DFT results

GGA-PBEsol run on SnNiAu, (001)-oriented film, roughly 12 angstroms thick finished: DOS near EF (about ±0.2 eV) = 0.680 states/eV per atom